Simulation summary

crystal; symmetry; system; method; remark; result
LaRuRhPt3; Imma; -; AM05; -; electronic DOS in a window of about ±0.4 eV centered on the Fermi energy 0.973 states/eV per atom
In6NSb2PAs2; Cm; +1.2% biaxial strain in the (001) plane; HSE06; -; "electronic DOS in a window of about ±0.4 eV centered on the Fermi energy 0.073 states/eV per atom; energy relative to the unstrained structure 2.189 meV atom⁻¹; mean in-plane stress σ_∥ (positive = tensile) 1.095 GPa"
Ba3Mg6Pt3Ag2Au; Fmm2; +3% biaxial strain in the (010) plane; r2SCAN+SOC; doubtful: the average over energy may be far from the value at the Fermi level itself, and can even change the other way; electronic DOS in a window of about ±0.4 eV centered on the Fermi energy 0.420 states/eV per atom
ZrSnTe10; Amm2; at 6 GPa; LDA; -; electronic DOS in a window of about ±0.4 eV centered on the Fermi energy 0.409 states/eV per atom
MoReS4; P-3m1; at 0.5 GPa; LDA; -; electronic DOS in a window of about ±0.4 eV centered on the Fermi energy 0.559 states/eV per atom
TaMoCN; P63mc; P3m1 order with 25% unlike pairs; r2SCAN-L; doubtful: a label or description may not fit the structure that was computed; electronic DOS in a window of about ±0.4 eV centered on the Fermi energy 0.470 states/eV per atom
TaPtSi; Pnma; +1.5% biaxial strain in the (001) plane, other dimensions held; TASK; -; electronic DOS in a window of about ±0.4 eV centered on the Fermi energy 0.453 states/eV per atom
CoAlGe; Imma; -; vdW-DF3-opt2; -; electronic DOS in a window of about ±0.4 eV centered on the Fermi energy 0.623 states/eV per atom
Ti5Pd2NiSi8; Pm; +1% biaxial strain in the (001) plane; r2SCAN; -; "electronic DOS in a window of about ±0.4 eV centered on the Fermi energy 0.430 states/eV per atom; energy relative to the unstrained structure 1.857 meV atom⁻¹; mean in-plane stress σ_∥ (positive = tensile) 2.233 GPa"
NbPd3Ge2; P63/mmc; -; AM05; -; electronic DOS in a window of about ±0.4 eV centered on the Fermi energy 0.694 states/eV per atom
SnW2Se8; P-3m1; -; vdW-DF; -; electronic DOS in a window of about ±0.4 eV centered on the Fermi energy 0.610 states/eV per atom
MnFeCo3Ni3; C2/m; -; HSE06; -; "electronic DOS in a window of about ±0.4 eV centered on the Fermi energy 0.236 states/eV per atom; spin polarization around the Fermi energy -15.04 %; maximum local spin moment 3.757 μ_B"